Computed values

## H-covered Si(110), reaction H* + H* → H2(g) (recombinative desorption) at two top atoms that surface each other across a trough (Si-H and Ge-H), 1.25 nm² cell
rev-vdW-DF2//r²SCAN+rVV10 results
remark: r2SCAN+rVV10 missed its lab check on barriers
activation barrier: 2.00 eV
backward barrier from the adsorbed products: 0.11 eV